First-principles data

Within HSE06, a neutral C-on-N antisite (next to 2 Nb and 4 Ti) in Ti$_2$Nb$_2$CN$_3$ (P4/mmm, tetragonal) (32-atom cell, from the pure elements) (remark: doubtful: it includes the strain energy of another functional's geometry) is found to have a ΔE$_f$ of 0.89 eV.

Within vdW-DF-C09, a neutral Cu-on-As antisite (next to 3 Ca and 6 Cu) in CaCuAs (P31m, trigonal) (27-atom cell, from the pure elements) (remark: doubtful: it includes the strain energy of another functional's geometry) is found to have a ΔE$_f$ of 2.17 eV.

A neutral vacancy on the Sb sublattice (site 1 of 4) in InGa$_6$As$_3$Sb$_4$ (Imm2, orthorhombic) (28-atom cell, from the pure elements) was studied in LDA (remark: doubtful: it includes the strain energy of another functional's geometry), where its ΔE$_f$ equals 2.22 eV.

Within r²SCAN-L, a neutral vacancy on the Cu sublattice in Ba$_4$Cu$_3$O$_6$Se (Im$\bar{3}$m, cubic) (28-atom cell, from the pure elements) (remark: doubtful: it includes the strain energy of another functional's geometry) is found to have a ΔE$_f$ of 1.56 eV.

Within HSE06+D3(BJ), a neutral Te-on-W antisite (next to 5 S and 1 Te) in W$_2$S$_3$Te (P2/m, monoclinic) (24-atom cell, from the pure elements) (remark: doubtful: it includes the strain energy of another functional's geometry) is found to have a ΔE$_f$ of 5.58 eV.

A neutral O interstitial in Cs$_2$ZrSe$_3$ (Cmcm, orthorhombic) (24-atom cell, from the pure elements) was studied in r²SCAN+D3(BJ)-ATM, where its ΔE$_f$ equals -1.26 eV.

A neutral S-on-Ag antisite in Ag$_2$Ti$_2$HfS$_6$ (P$\bar{3}$1m, trigonal) (33-atom cell, from the pure elements) was studied in SCAN+rVV10 (remark: doubtful: it includes the strain energy of another functional's geometry), where its ΔE$_f$ equals 0.84 eV.

A neutral Ba vacancy in Ba2As (Fm-3m) (24-atom cell, As-rich) was studied in MACE-MPA-0 (machine-learned potential), where its ΔE$_f$ equals -1.04 eV.

Within AM05, a neutral Sc interstitial in Y5Sc3 (P4mm) (32-atom cell, Sc-rich) (remark: doubtful: it includes the strain energy of another functional's geometry) is found to have a ΔE$_f$ of 1.23 eV.

A neutral Al-on-Sn antisite in Pt$_5$AlSn (P4/mmm, tetragonal) (28-atom cell, from the pure elements) was studied in HSE06 (remark: doubtful: it includes the strain energy of another functional's geometry), where its ΔE$_f$ equals -0.89 eV.

Within HSE06, a neutral Au vacancy (site 2 of 2) in SrAuAs (P-6m2) (36-atom cell, from the pure elements) (remark: doubtful: it includes the strain energy of another functional's geometry) is found to have a ΔE$_f$ of 0.68 eV.

Within BEEF-vdW, a neutral Ni vacancy in TiNi2Si2 (I4/mmm) (25-atom cell, from the pure elements) (remark: doubtful: it includes the strain energy of another functional's geometry) is found to have a ΔE$_f$ of 1.07 eV.

Within PBEsol, a neutral vacancy on the O sublattice (site 5 of 7) in Mg$_2$Nb$_2$O$_7$ (P$\bar{1}$, triclinic) (44-atom cell, from the pure elements) is found to have a ΔE$_f$ of 5.56 eV.

A neutral Ag vacancy (site 3 of 7) in Ag14GaGe (Amm2) (32-atom cell, from the pure elements) was studied in LDA (remark: doubtful: it includes the strain energy of another functional's geometry), where its ΔE$_f$ equals 1.44 eV.

Within SevenNet-0+D3(BJ) (machine-learned potential), a neutral vacancy on the Br sublattice in VBr$_2$ (P$\bar{3}$m1, trigonal) (27-atom cell, V-rich) (remark: not the ground state) is found to have a ΔE$_f$ of 1.60 eV.

A neutral V-on-Ir antisite in V6IrAl (Pm-3) (32-atom cell, from the pure elements) was studied in optB88-vdW (remark: doubtful: it includes the strain energy of another functional's geometry), where its ΔE$_f$ equals 2.06 eV.

A neutral native Nb interstitial in NbMoSe$_4$ (R3m, rhombohedral) (24-atom cell, from the pure elements) was studied in HSE06+D3(BJ) (remark: doubtful: it includes the strain energy of another functional's geometry), where its ΔE$_f$ equals -0.12 eV.

Within r2SCAN, a neutral native In interstitial in In$_4$Ga$_3$Te$_6$Se (P$\bar{1}$, triclinic) (28-atom cell, from the pure elements) is found to have a ΔE$_f$ of 0.90 eV.

Within PBEsol, a neutral vacancy on the C sublattice (next to 3 Nb and 3 Ta) in Ti$_2$TaNbC$_2$ (P3m1, trigonal) (48-atom cell, from the pure elements) is found to have a ΔE$_f$ of 2.63 eV.

Within rVV10, a neutral Ti-on-Ag antisite in TiAgAl$_2$ (P4/mmm, tetragonal) (32-atom cell, from the pure elements) (remark: doubtful: it includes the strain energy of another functional's geometry) is found to have a ΔE$_f$ of -0.06 eV.

A neutral Sb-on-P antisite (site 1 of 4) in Ga$_6$P$_4$AsSb (Pm, monoclinic) (24-atom cell, from the pure elements) was studied in vdW-DF-C09 (remark: doubtful: it includes the strain energy of another functional's geometry), where its ΔE$_f$ equals 1.02 eV.

A neutral vacancy on the Ge sublattice in Ti$_3$Ir$_2$Ge$_3$ (P$\bar{6}$2m, hexagonal) (24-atom cell, from the pure elements) was studied in vdW-DF2, where its ΔE$_f$ equals 0.98 eV.

A neutral Sr-on-Al antisite in Sr$_3$NbAl$_2$O$_9$ (P$\bar{3}$m1, trigonal) (45-atom cell, from the pure elements) was studied in HSE06 (remark: doubtful: it includes the strain energy of another functional's geometry), where its ΔE$_f$ equals 7.76 eV.

Within LDA, a neutral vacancy on the Zr sublattice (site 2 of 2) in Zr$_3$Pd$_4$Sb$_4$ (I$\bar{4}$2m, tetragonal) (33-atom cell, from the pure elements) (remark: doubtful: it includes the strain energy of another functional's geometry) is found to have a ΔE$_f$ of 4.15 eV.

Within PET-OMat-S (machine-learned potential), a neutral vacancy on the Si sublattice (site 1 of 3) in SiGe (C2, monoclinic) (30-atom cell, Ge-rich) is found to have a ΔE$_f$ of 2.95 eV.

Within r²SCAN+D3(BJ), a neutral Li interstitial in HfSeH$_2$ (R$\bar{3}$m, rhombohedral) (32-atom cell, from the pure elements) is found to have a ΔE$_f$ of -1.39 eV.

A neutral vacancy on the Cd sublattice (site 5 of 8) in Cd$_8$S$_3$Se$_5$ (P3m1, trigonal) (48-atom cell, from the pure elements) was studied in LDA (remark: doubtful: it includes the strain energy of another functional's geometry), where its ΔE$_f$ equals 3.67 eV.

Within PBEsol, a neutral V vacancy in Mg3VO4 (Pm-3m) (32-atom cell, from the pure elements) is found to have a ΔE$_f$ of -1.19 eV.

Within HSE06, a neutral vacancy on the Sn sublattice in Cd$_3$SnTe$_4$ (I$\bar{4}$2m, tetragonal) (32-atom cell, from the pure elements) (remark: doubtful: it includes the strain energy of another functional's geometry) is found to have a ΔE$_f$ of 0.44 eV.

A neutral Sc-on-Pd antisite in Sc$_2$PdAg (Fm$\bar{3}$m, cubic) (32-atom cell, from the pure elements) was studied in HSE06 (remark: doubtful: it includes the strain energy of another functional's geometry), where its ΔE$_f$ equals 2.90 eV.

Within PBEsol, a neutral Zn-on-Bi antisite in Sc$_6$ZnBi$_2$ (P$\bar{6}$2m, hexagonal) (27-atom cell, from the pure elements) is found to have a ΔE$_f$ of 1.67 eV.

A neutral Li interstitial in In$_3$AlN$_4$ (Pmm2, orthorhombic) (32-atom cell, from the pure elements) was studied in HSE06 (remark: doubtful: it includes the strain energy of another functional's geometry), where its ΔE$_f$ equals 0.28 eV.